DFT results

When Mg3ZnF8 (space group Imm2) is calculated with SevenNet-l3i5 (machine-learned potential), the mean atomic volume is 11.5 Å³/atom.